Simulation summary

Calculations on V2B2N2(BF4)F3 in P-6c2 with r2SCAN+U+rVV10 (remark: the magnetic order is undecided) yield a net magnetization of 0.00 Bohr magnetons per atom.
With DFT-r2SCAN, we obtain for BaCs3SbTe3Zr in P21/c a net magnetization of 0.00 Bohr magnetons per atom.
Calculations on H6Ho2Tc in Fm-3m with DFT-r2SCAN (remark: 4f moments left out) yield a net magnetization of 0.04 Bohr magnetons per atom.
Calculations on In3O4 in Fd-3m with DFT-r2SCAN yield a net magnetization of 0.00 Bohr magnetons per atom.
Calculations on BaMgO6Pt2 in P63/mcm with DFT-r2SCAN yield a net magnetization of 0.00 Bohr magnetons per atom.
With r2SCAN+rVV10, we obtain for Ba8InO24Sb6Tl in I-4m2 a net magnetization of 0.00 Bohr magnetons per atom.
Calculations on Al2BeN4Si in Pc with DFT-r2SCAN yield a net magnetization of 0.00 Bohr magnetons per atom.
With DFT-r2SCAN, we obtain for Cu4Ga5Al in P-3m1 a net magnetization of 0.00 Bohr magnetons per atom.
With DFT-HSE06, we obtain for Li3NbP4Sr2 in P-3m1 a net magnetization of 0.00 Bohr magnetons per atom.
With r2SCAN+U, we obtain for LuMo2O6 in Pna21 a net magnetization of 0.33 Bohr magnetons per atom.
Calculations on BiInO6W in Pna21 with DFT-r2SCAN yield a net magnetization of 0.00 Bohr magnetons per atom.
Calculations on Cd2O9Sn5Te2 in P1 with r2SCAN+rVV10 yield a net magnetization of 0.00 Bohr magnetons per atom.